Computed values

r²SCAN, with independent particles gives Ho3As2S (Immm, #71) an optical constant k of the film at 365 nm of 1.42 and a n_film(365 nm) of 2.91.
r²SCAN, with independent particles gives YMnSi (Pnma) an optical constant k of the film at 365 nm of 2.04 and a n_film(365 nm) of 2.57.
r²SCAN, with independent particles gives AlCu4Pr (Cmmm, #65) an optical constant k of the film at 365 nm of 1.91 and a n_film(365 nm) of 2.22.
r²SCAN, with independent particles predicts that CoNbSi (Pnma, #62) has an optical constant k of the film at 365 nm of 2.64 and a n_film(365 nm) of 2.84.
r²SCAN+rVV10, with independent particles gives Sc5SiTe4 (I4/m, #87) an optical constant k of the film at 365 nm of 1.61 and a n_film(365 nm) of 2.79.
r²SCAN+rVV10, with independent particles predicts that Al6Fe5 (I4/mmm, #139) has an optical constant k of the film at 365 nm of 2.02 and a n_film(365 nm) of 2.87.
r²SCAN, with independent particles predicts that Ru2ZrSc (Fm-3m, #225) has an optical constant k of the film at 365 nm of 2.55 and a n_film(365 nm) of 3.84.
r²SCAN+U with the gap of HSE06, with independent particles gives NbTiCrO6 (P42nm, #102) an optical constant k of the film at 365 nm of 0.02 and a n_film(365 nm) of 2.77.
r²SCAN+U with the gap of HSE06, with independent particles predicts that cubic zirconium pyrovanadate (Pa-3, #205) has an optical constant k of the film at 365 nm of 0.00 and a n_film(365 nm) of 2.21.
r²SCAN, with independent particles gives PrFeGe3 (I4mm) an optical constant k of the film at 365 nm of 2.98 and a n_film(365 nm) of 2.97.
r²SCAN, with independent particles predicts that Pt3Co (Pm-3m, #221) has an optical constant k of the film at 365 nm of 3.29 and a n_film(365 nm) of 1.67.
r²SCAN+rVV10, with independent particles predicts that Ni2ThP2 (P4/nmm, #129) has an optical constant k of the film at 365 nm of 2.26 and a n_film(365 nm) of 2.93.
r²SCAN, with independent particles predicts that MnIrO4 (Cmmm) has an optical constant k of the film at 365 nm of 1.43 and a n_film(365 nm) of 1.79.
r²SCAN, with independent particles gives ZnSrSi (P63/mmc, #194) an optical constant k of the film at 365 nm of 2.10 and a n_film(365 nm) of 2.92.
r²SCAN with the gap of HSE06, with independent particles predicts that La4CaSi3O13 (P63, #173) has an optical constant k of the film at 365 nm of 0.00 and a n_film(365 nm) of 1.89.
r²SCAN, with independent particles predicts that TiScO (P4/nmm, #129) has an optical constant k of the film at 365 nm of 1.78 and a n_film(365 nm) of 2.45.
r²SCAN, with independent particles gives Co2Fe2Ge (R-3m, #166) an optical constant k of the film at 365 nm of 2.74 and a n_film(365 nm) of 2.42.
r²SCAN+U with the gap of HSE06, with independent particles predicts that V3InO9 (C2/c, #15) has an optical constant k of the film at 365 nm of 0.00 and a n_film(365 nm) of 2.17.
r²SCAN with the gap of HSE06, with independent particles gives SrZnO2 (strontium zincate) (Pnma, #62) an optical constant k of the film at 365 nm of 0.00 and a n_film(365 nm) of 2.03.
r²SCAN, with independent particles gives hexagonal GaPtMn (P63/mmc, #194) an optical constant k of the film at 365 nm of 2.15 and a n_film(365 nm) of 2.42.
r²SCAN with the gap of HSE06, with independent particles predicts that chalcopyrite copper gallium ditelluride has an optical constant k of the film at 365 nm of 1.18 and a n_film(365 nm) of 3.27.
r²SCAN, with independent particles predicts that Rh5Fe2Ge (Pbam, #55) has an optical constant k of the film at 365 nm of 3.42 and a n_film(365 nm) of 2.32.
r²SCAN, with independent particles gives Ni5Fe7 (P4/mmm, #123) an optical constant k of the film at 365 nm of 3.19 and a n_film(365 nm) of 2.18.
r²SCAN, with independent particles predicts that NiHf2N2 (I4/mmm) has an optical constant k of the film at 365 nm of 1.33 and a n_film(365 nm) of 2.65.